Simulation summary

Crystal; Space group; System; Theory; Remark; Surface energy [J/m²]
triclinic TeBr2; P1; (0 1 0)-oriented surface; r²SCAN+rVV10; may be polar; 0.18